| Crystal | Space group | Method | HSE06 birefringence at 193 nm | HSE06 refractive index at 193 nm |
|---|---|---|---|---|
| rhombohedral LiCa3OsO6 | R-3c | hybrid DFT (HSE06) | 0.019 | 1.93 |
| rhombohedral KGdS2 | R-3m | hybrid DFT (HSE06) | 0.190 | 2.27 |
| monoclinic K2MoF5 | C2/c | hybrid DFT (HSE06) | 0.046 | 1.54 |
| spinel mercury chromite | - | hybrid DFT (HSE06) | 0.000 | 2.27 |
| Tl2CoF5 | P4/mmm | hybrid DFT (HSE06) | 0.145 | 2.22 |
| tetragonal Rb2FeF4 | I4/mmm | hybrid DFT (HSE06) | 0.007 | 1.57 |